Computed values

Calculations on Zr2Ni9Al (space group No. 123) with r²SCAN yield an absorptive part of the interband relative permittivity at 0.5 eV of 26, an absorptive part of the interband relative permittivity at 0.75 eV of 25, an absorptive part of the interband relative permittivity at 1 eV of 30, an absorptive part of the interband relative permittivity at 1.25 eV of 41, an absorptive part of the interband relative permittivity at 1.5 eV of 55 and an absorptive part of the interband relative permittivity at 2 eV of 34.
Calculations on La5In4Al (space group No. 123) with r²SCAN yield an absorptive part of the interband relative permittivity at 0.5 eV of 16, an absorptive part of the interband relative permittivity at 0.75 eV of 37, an absorptive part of the interband relative permittivity at 1 eV of 52, an absorptive part of the interband relative permittivity at 1.25 eV of 45, an absorptive part of the interband relative permittivity at 1.5 eV of 35 and an absorptive part of the interband relative permittivity at 2 eV of 21.
Calculations on V2FePt2 (space group No. 12) with r²SCAN yield an absorptive part of the interband relative permittivity at 0.5 eV of 78, an absorptive part of the interband relative permittivity at 0.75 eV of 56, an absorptive part of the interband relative permittivity at 1 eV of 50, an absorptive part of the interband relative permittivity at 1.25 eV of 37, an absorptive part of the interband relative permittivity at 1.5 eV of 34 and an absorptive part of the interband relative permittivity at 2 eV of 27.
With r²SCAN, we obtain for TiAuGaAl (space group Pmmm) an absorptive part of the interband relative permittivity at 0.5 eV of 24, an absorptive part of the interband relative permittivity at 0.75 eV of 18, an absorptive part of the interband relative permittivity at 1 eV of 20, an absorptive part of the interband relative permittivity at 1.25 eV of 23, an absorptive part of the interband relative permittivity at 1.5 eV of 21 and an absorptive part of the interband relative permittivity at 2 eV of 17.
Calculations on LaPd2Au4 (space group No. 139) with r²SCAN yield an absorptive part of the interband relative permittivity at 3 eV of 11 and an absorptive part of the interband relative permittivity at 5 eV of 7.2.
Calculations on Hf5Ir3 (space group No. 193) with r²SCAN yield an absorptive part of the interband relative permittivity at 3 eV of 17 and an absorptive part of the interband relative permittivity at 5 eV of 10.
With r²SCAN, we obtain for Ti6Bi2As (space group P-62m) an absorptive part of the interband relative permittivity at 0.5 eV of 59, an absorptive part of the interband relative permittivity at 0.75 eV of 40, an absorptive part of the interband relative permittivity at 1 eV of 34, an absorptive part of the interband relative permittivity at 1.25 eV of 36, an absorptive part of the interband relative permittivity at 1.5 eV of 36 and an absorptive part of the interband relative permittivity at 2 eV of 16.
With r²SCAN, we obtain for Hf2AlN (space group No. 166) an absorptive part of the interband relative permittivity at 0.5 eV of 29, an absorptive part of the interband relative permittivity at 0.75 eV of 25, an absorptive part of the interband relative permittivity at 1 eV of 21, an absorptive part of the interband relative permittivity at 1.25 eV of 24, an absorptive part of the interband relative permittivity at 1.5 eV of 23 and an absorptive part of the interband relative permittivity at 2 eV of 21.